InBiSSe2 (space group P3m1) by optB88-vdW → hole effective mass (harmonic mean over directions) 0.511 m_0
sodium zinc fluoride (space group #161) by vdW-DF3-opt2 (remark: doubtful) → hole effective mass (harmonic mean over directions) 1.621 m_0
MgZn<sub>6</sub>Se<sub>5</sub>Te<sub>2</sub> (space group #160), +1.6% biaxial strain in the (0001) plane by PBEsol (remark: doubtful: the gap is so narrow that the bands may be inverted) → hole effective mass (harmonic mean over directions) 0.293 m_0
AuAl<sub>3</sub>In<sub>2</sub>Se<sub>8</sub> (space group #81), on the lattice of AgAl3In2Se8 by r²SCAN → hole effective mass (harmonic mean over directions) 1.005 m_0, median photon energy of the optical transitions 5.368 eV
calcium plumbate (space group #139) by r²SCAN → hole effective mass (harmonic mean over directions) 1.378 m_0
Ag2SiO3 (space group P212121), +1.6% uniaxial strain along [010], other dimensions held by PBEsol → hole effective mass (harmonic mean over directions) 1.713 m_0, strain energy per atom 0.837 meV atom⁻¹, uniaxial stress (+ tensile, − compressive) 1.662 GPa
rhombohedral perovskite lanthanum aluminate, +3.6% shear strain between [1-100] and [11-20] by PBEsol+D3(BJ) (remark: doubtful) → hole effective mass (harmonic mean over directions) 1.450 m_0
MgSrO<sub>4</sub> (space group #12), at 12 GPa by TASK (remark: doubtful) → hole effective mass (harmonic mean over directions) 1.357 m_0
C<sub>10</sub>H<sub>14</sub>MgN<sub>4</sub>O<sub>8</sub> (space group #2), at 3 GPa by LDA (remark: doubtful) → hole effective mass (harmonic mean over directions) 6.503 m_0
Bi2InS4I (space group C2/m) by PBEsol (remark: doubtful) → hole effective mass (harmonic mean over directions) 0.700 m_0
Ca<sub>3</sub>Sc<sub>3</sub>Si<sub>2</sub>TaO<sub>14</sub> (space group #150) by PBEsol (remark: doubtful) → hole effective mass (harmonic mean over directions) 3.685 m_0
ZrTiPd<sub>2</sub>Si<sub>2</sub> (space group #160), +2.4% biaxial strain in the (11-20) plane by PBEsol → hole effective mass (harmonic mean over directions) 0.721 m_0, median photon energy of the optical transitions 2.497 eV, strain energy per atom 15.20 meV atom⁻¹, ⟨σ<sub>∥</sub>⟩ (tension positive) 5.700 GPa
moganite (silica) (space group #15) by GLLB-SC (remark: doubtful) → hole effective mass (harmonic mean over directions) 3.485 m_0
CaTiIrAl (space group F-43m) by PBEsol (remark: doubtful: two programs disagree under PBEsol) → hole effective mass (harmonic mean over directions) 0.942 m_0
K<sub>2</sub>Sn<sub>2</sub>O<sub>5</sub> (space group #12) by mBJ (remark: doubtful) → hole effective mass (harmonic mean over directions) 6.707 m_0
Rb2CaMgSb2 (space group P-4m2), +1% uniaxial strain along [001], other dimensions held by r²SCAN (remark: doubtful) → hole effective mass (harmonic mean over directions) 0.884 m_0